DFT results

cubic cesium tin triiodide [Pm-3m], -2.4% (111) biaxial strain
functional: PET-MAD-S 1.6 (machine-learned potential)
energy relative to the unstrained cell: 3.736 meV/atom
mean in-plane stress, positive in tension: -0.531 GPa

Co<sub>4</sub>Pd [Cmcm], +3% [100] uniaxial strain, lateral dimensions fixed
functional: MEAM (force field)
energy relative to the unstrained cell: 12.91 meV/atom
uniaxial stress, positive in tension: 11.03 GPa

Co<sub>2</sub>AgCu [R3m], +1% (0001) biaxial strain
functional: EAM (force field)
energy relative to the unstrained cell: 1.894 meV/atom
mean in-plane stress, positive in tension: 2.270 GPa

CuZnSSe [P3m1], -2% (10-10) biaxial strain
functional: SevenNet-l3i5 (machine-learned potential)
energy relative to the unstrained cell: 4.346 meV/atom
mean in-plane stress, positive in tension: -1.673 GPa

zinc blende boron monophosphide, -1.5% (111) biaxial strain
functional: PET-OMAD-S (machine-learned potential)
energy relative to the unstrained cell: 6.789 meV/atom
mean in-plane stress, positive in tension: -6.429 GPa

YSc2In2N5 [Imm2], +1.6% biaxial strain in the (001) plane, other dimensions held
functional: PBEsol
energy relative to the unstrained cell: 8.711 meV/atom
mean in-plane stress, positive in tension: 6.816 GPa

CuPt-ordered In2AsSb [R3m], +3.6% shear strain between [1-100] and [11-20]
functional: PET-MAD-S 1.6 (machine-learned potential)
energy relative to the unstrained cell: 2.721 meV/atom
shear stress: 0.824 GPa

In4P3As [R3m], +2% biaxial strain in the (0001) plane, other dimensions held
functional: PET-OMAD-S (machine-learned potential)
energy relative to the unstrained cell: 9.317 meV/atom
mean in-plane stress, positive in tension: 2.731 GPa

CdZn<sub>3</sub>S<sub>3</sub>Se [P3m1], +3% (0001) biaxial strain
functional: vdW-DF
energy relative to the unstrained cell: 12.92 meV/atom
mean in-plane stress, positive in tension: 2.705 GPa

IrRh [Pmmm], -1.5% uniaxial strain along [001], other dimensions held
functional: PET-MAD-S 1.6 (machine-learned potential)
energy relative to the unstrained cell: 5.384 meV/atom
uniaxial stress, positive in tension: -8.383 GPa

Fe2SeTe [Pmmn], -2.4% uniaxial strain along [001], other dimensions held
functional: SevenNet-0 (machine-learned potential)
remark: doubtful: it relaxed to a cell whose proportions differ from the given one's by over 8%
energy relative to the unstrained cell: 3.673 meV/atom
uniaxial stress, positive in tension: -2.965 GPa

14H-SiC [P3m1], -0.8% biaxial strain in the (0001) plane
functional: Tersoff (force field)
energy relative to the unstrained cell: 2.502 meV/atom
mean in-plane stress, positive in tension: -5.041 GPa

perovskite-type RbNbO3 [Amm2], -4.5% biaxial strain in the (001) plane, other dimensions held
functional: PBE
energy relative to the unstrained cell: 54.93 meV/atom
mean in-plane stress, positive in tension: -14.65 GPa

W<sub>3</sub>Re [P2/m], +1% (001) biaxial strain
functional: EAM (force field)
energy relative to the unstrained cell: 6.417 meV/atom
mean in-plane stress, positive in tension: 6.453 GPa

Ba<sub>5</sub>In<sub>4</sub>S<sub>7</sub>Te<sub>4</sub> [Imm2], -1% (001) biaxial strain
functional: PBEsol
energy relative to the unstrained cell: 1.481 meV/atom
mean in-plane stress, positive in tension: -0.729 GPa

HfNb3O8 [Immm], -0.8% biaxial strain in the (001) plane
functional: MACE-MPA-0 (machine-learned potential)
energy relative to the unstrained cell: 2.276 meV/atom
mean in-plane stress, positive in tension: -3.782 GPa

cubic lanthanum aluminum oxide [Pm-3m], -1.5% (110) biaxial strain
functional: PBEsol
energy relative to the unstrained cell: 7.501 meV/atom
mean in-plane stress, positive in tension: -7.333 GPa

hafnium(IV) selenide (HfSe<sub>2</sub>), isolated sheet, ε<sub>biax</sub> = -1% in plane
functional: PBE
energy relative to the unstrained cell: 2.792 meV/atom
mean in-plane stress, positive in tension: -1.174 N/m

calcite-type gallium orthoborate [R-3c], -1.2% (0001) biaxial strain
functional: r2SCAN
energy relative to the unstrained cell: 4.461 meV/atom
mean in-plane stress, positive in tension: -6.649 GPa

boron nitride (BN), isolated sheet, ε<sub>biax</sub> = +1% in plane
functional: PBE
energy relative to the unstrained cell: 5.826 meV/atom
mean in-plane stress, positive in tension: 3.386 N/m

SnGe<sub>3</sub>Se<sub>4</sub> [C2/m], -1% (001) biaxial strain
functional: r2SCAN
energy relative to the unstrained cell: 1.961 meV/atom
mean in-plane stress, positive in tension: -1.271 GPa

BiSbS<sub>2</sub> [P3m1], +1.2% (0001) biaxial strain
functional: PBE+D3(BJ)
energy relative to the unstrained cell: 1.998 meV/atom
mean in-plane stress, positive in tension: 1.073 GPa

ScInN<sub>2</sub> [R-3m], +2% (10-10) biaxial strain
functional: PBE
energy relative to the unstrained cell: 10.70 meV/atom
mean in-plane stress, positive in tension: 6.582 GPa

HfMoN<sub>2</sub> [Pnnm], under uniaxial strain of -0.5% in the [010] direction
functional: PET-OMAD-S (machine-learned potential)
energy relative to the unstrained cell: 0.452 meV/atom
uniaxial stress, positive in tension: -2.687 GPa